## a-SiO<sub>2</sub> (4.1 OH/nm²), etch step (*O)3SiF + HF(g) + MeOH(g) → (*O)2SiF2 + *OH + CH3OH(g) (HF breaking the Si-O back bond, with MeOH as the proton's relay), reacting Si: initial d(Si-F) = 1.58 Å, d(Si-O) = 1.60, 1.61, 1.63 Å, 1.63 Å bond broken, 1.45 nm² supercell
transition-state theory on HSE06-D3(BJ)//r²SCAN+rVV10 with a CCSD(T) cluster correction results
remark: r2SCAN+rVV10 missed its lab check on barriers; one patch of a glass that a learned potential made; one site of one small amorphous model; the reference surface relaxed to a lower form; the surface is metastable, as it has a lower form
base-10 logarithm of the first-order rate constant in s⁻¹ for reaction of the adsorbed reactant at 25 °C: -0.6
base-10 logarithm of the first-order rate constant in s⁻¹ for reaction of the adsorbed reactant at 250 °C: 4.7
base-10 logarithm of the first-order rate constant in s⁻¹ for reaction of the adsorbed reactant at 600 °C: 7.5